Simulation summary

Si: the Si(001) surface with 1 Ge, 1 O, 1 Si and 3 H added, structure 4da60a; DFT (r2SCAN); energy referenced to the starting point -4.67 eV